First-principles data

We ran r²SCAN + SOC on n-type carriers in orthorhombic Pd3Cs2Se4 (space group Fmmm) (remark: The undoped crystal's own electrons and holes change the coefficient by 10 μV/K or more up to 10¹⁸ per cm³ at 900 K, and the second set's often at heavier doping and lower temperature too. Those values hang on the gap, and on giving electrons and holes the same relaxation time. r2SCAN usually makes a gap too narrow. HSE06 gives these bands a gap of 1.80 eV) and found that its thermopower at 600 K for a doping level of 1e+18 cm⁻³ is -723 μV K⁻¹, its thermopower at 600 K for a doping level of 1e+19 cm⁻³ is -525 μV K⁻¹, its thermopower at 600 K for a doping level of 1e+20 cm⁻³ is -327 μV K⁻¹ and its thermopower at 600 K for a doping level of 1e+21 cm⁻³ is -133 μV K⁻¹.
We ran r²SCAN + SOC on n-type carriers in tetragonal Pt3DyB (space group P4mm) (remark: The undoped crystal's own electrons and holes change the coefficient by 10 μV/K or more up to 10²¹ per cm³ at 300 K, up to 10²¹ at 600 K and up to 10²¹ at 900 K, and the second set's often at heavier doping and lower temperature too. Those values hang on the overlap, and on giving electrons and holes the same relaxation time. r2SCAN can close a real gap. In the DFT code and without spin-orbit coupling, HSE06 gives these bands no gap) and found that its thermopower at 600 K for a doping level of 1e+18 cm⁻³ is -1 μV K⁻¹, its thermopower at 600 K for a doping level of 1e+19 cm⁻³ is -1 μV K⁻¹, its thermopower at 600 K for a doping level of 1e+20 cm⁻³ is -1 μV K⁻¹ and its thermopower at 600 K for a doping level of 1e+21 cm⁻³ is -5 μV K⁻¹.
When n-type carriers in monoclinic CuGeSiP3 (space group Cm) is calculated with r²SCAN + SOC (remark: The undoped crystal's own electrons and holes change the coefficient by 10 μV/K or more up to 10²⁰ per cm³ at 300 K, up to 10²⁰ at 600 K and up to 10²⁰ at 900 K, and the second set's often at heavier doping and lower temperature too. Those values hang on the overlap, and on giving electrons and holes the same relaxation time. r2SCAN can close a real gap. HSE06 gives these bands a gap of 0.37 eV), the thermopower at 600 K for a doping level of 1e+18 cm⁻³ is -28 μV K⁻¹, the thermopower at 600 K for a doping level of 1e+19 cm⁻³ is -34 μV K⁻¹, the thermopower at 600 K for a doping level of 1e+20 cm⁻³ is -88 μV K⁻¹ and the thermopower at 600 K for a doping level of 1e+21 cm⁻³ is -79 μV K⁻¹.
We ran r²SCAN + SOC on p-type carriers in Ruddlesden–Popper Ti2Sr3O7 and found that its thermopower at 600 K for a doping level of 1e+18 cm⁻³ is 789 μV K⁻¹, its thermopower at 600 K for a doping level of 1e+19 cm⁻³ is 591 μV K⁻¹, its thermopower at 600 K for a doping level of 1e+20 cm⁻³ is 395 μV K⁻¹ and its thermopower at 600 K for a doping level of 1e+21 cm⁻³ is 220 μV K⁻¹.
When holes in InP3 (space group R-3m) is calculated with HSE06 + SOC, the thermopower at 600 K for a doping level of 1e+18 cm⁻³ is 14 μV K⁻¹, the thermopower at 600 K for a doping level of 1e+19 cm⁻³ is 15 μV K⁻¹, the thermopower at 600 K for a doping level of 1e+20 cm⁻³ is 20 μV K⁻¹ and the thermopower at 600 K for a doping level of 1e+21 cm⁻³ is 46 μV K⁻¹.
We ran HSE06 + SOC on holes in Ba2Ga2SiO7 (space group P21) (remark: The holes are so heavy that they may hop rather than move in bands, which the calculation assumes) and found that its thermopower at 600 K for a doping level of 1e+18 cm⁻³ is 770 μV K⁻¹, its thermopower at 600 K for a doping level of 1e+19 cm⁻³ is 572 μV K⁻¹, its thermopower at 600 K for a doping level of 1e+20 cm⁻³ is 373 μV K⁻¹ and its thermopower at 600 K for a doping level of 1e+21 cm⁻³ is 167 μV K⁻¹.
When electrons in PbSe2 (space group I4/mcm) is calculated with r²SCAN + SOC (remark: The undoped crystal's own electrons and holes change the coefficient by 10 μV/K or more up to 10¹⁹ per cm³ at 300 K, up to 10²⁰ at 600 K and up to 10²⁰ at 900 K, and the second set's often at heavier doping and lower temperature too. Those values hang on the overlap, and on giving electrons and holes the same relaxation time. r2SCAN can close a real gap. HSE06 gives these bands no gap), the thermopower at 600 K for a doping level of 1e+18 cm⁻³ is -25 μV K⁻¹, the thermopower at 600 K for a doping level of 1e+19 cm⁻³ is -33 μV K⁻¹, the thermopower at 600 K for a doping level of 1e+20 cm⁻³ is -68 μV K⁻¹ and the thermopower at 600 K for a doping level of 1e+21 cm⁻³ is -34 μV K⁻¹.
We ran r²SCAN + SOC on p-type carriers in tetragonal silicon(IV) sulfide (space group I-42d) and found that its thermopower at 600 K for a doping level of 1e+18 cm⁻³ is 754 μV K⁻¹, its thermopower at 600 K for a doping level of 1e+19 cm⁻³ is 556 μV K⁻¹, its thermopower at 600 K for a doping level of 1e+20 cm⁻³ is 360 μV K⁻¹ and its thermopower at 600 K for a doping level of 1e+21 cm⁻³ is 181 μV K⁻¹.
When n-type carriers in orthorhombic ZnMg2Se2S (space group Cmc21) is calculated with HSE06 + SOC, the thermopower at 600 K for a doping level of 1e+18 cm⁻³ is -381 μV K⁻¹, the thermopower at 600 K for a doping level of 1e+19 cm⁻³ is -193 μV K⁻¹ and the thermopower at 600 K for a doping level of 1e+20 cm⁻³ is -60 μV K⁻¹.
When n-type carriers in beta-strontium imide is calculated with r²SCAN + SOC, the thermopower at 600 K for a doping level of 1e+18 cm⁻³ is -617 μV K⁻¹, the thermopower at 600 K for a doping level of 1e+19 cm⁻³ is -420 μV K⁻¹, the thermopower at 600 K for a doping level of 1e+20 cm⁻³ is -230 μV K⁻¹ and the thermopower at 600 K for a doping level of 1e+21 cm⁻³ is -81 μV K⁻¹.
We ran r²SCAN + SOC on n-type carriers in fergusonite lanthanum orthoniobate and found that its thermopower at 600 K for a doping level of 1e+18 cm⁻³ is -757 μV K⁻¹, its thermopower at 600 K for a doping level of 1e+19 cm⁻³ is -558 μV K⁻¹, its thermopower at 600 K for a doping level of 1e+20 cm⁻³ is -361 μV K⁻¹ and its thermopower at 600 K for a doping level of 1e+21 cm⁻³ is -174 μV K⁻¹.
When p-type carriers in orthorhombic Ga5As2PS3 (space group Pmm2) is calculated with r²SCAN + SOC, the thermopower at 600 K for a doping level of 1e+18 cm⁻³ is 613 μV K⁻¹, the thermopower at 600 K for a doping level of 1e+19 cm⁻³ is 416 μV K⁻¹, the thermopower at 600 K for a doping level of 1e+20 cm⁻³ is 232 μV K⁻¹ and the thermopower at 600 K for a doping level of 1e+21 cm⁻³ is 83 μV K⁻¹.
When p-type carriers in rhombohedral sodium lutetium sulfide (NaLuS2) (space group R-3m) is calculated with r²SCAN + SOC, the thermopower at 600 K for a doping level of 1e+18 cm⁻³ is 654 μV K⁻¹, the thermopower at 600 K for a doping level of 1e+19 cm⁻³ is 457 μV K⁻¹, the thermopower at 600 K for a doping level of 1e+20 cm⁻³ is 271 μV K⁻¹ and the thermopower at 600 K for a doping level of 1e+21 cm⁻³ is 126 μV K⁻¹.
When n-type carriers in tetragonal TiZnCu2S4 (space group I-42m) is calculated with r²SCAN + SOC (remark: The undoped crystal's own electrons and holes change the coefficient by 10 μV/K or more up to 10¹⁸ per cm³ at 600 K and up to 10¹⁹ at 900 K, and the second set's often at heavier doping and lower temperature too. Those values hang on the gap, and on giving electrons and holes the same relaxation time. r2SCAN usually makes a gap too narrow. HSE06 gives these bands a gap of 1.64 eV), the thermopower at 600 K for a doping level of 1e+18 cm⁻³ is -601 μV K⁻¹, the thermopower at 600 K for a doping level of 1e+19 cm⁻³ is -443 μV K⁻¹, the thermopower at 600 K for a doping level of 1e+20 cm⁻³ is -254 μV K⁻¹ and the thermopower at 600 K for a doping level of 1e+21 cm⁻³ is -104 μV K⁻¹.
When holes in TbOCl (space group P4/nmm) is calculated with HSE06, the thermopower at 600 K for a doping level of 1e+18 cm⁻³ is 794 μV K⁻¹, the thermopower at 600 K for a doping level of 1e+19 cm⁻³ is 596 μV K⁻¹, the thermopower at 600 K for a doping level of 1e+20 cm⁻³ is 399 μV K⁻¹ and the thermopower at 600 K for a doping level of 1e+21 cm⁻³ is 216 μV K⁻¹.
When p-type carriers in Dion–Jacobson phase Nb3Sr2CsO10 is calculated with HSE06 + SOC, the thermopower at 600 K for a doping level of 1e+18 cm⁻³ is 803 μV K⁻¹, the thermopower at 600 K for a doping level of 1e+19 cm⁻³ is 605 μV K⁻¹, the thermopower at 600 K for a doping level of 1e+20 cm⁻³ is 406 μV K⁻¹ and the thermopower at 600 K for a doping level of 1e+21 cm⁻³ is 206 μV K⁻¹.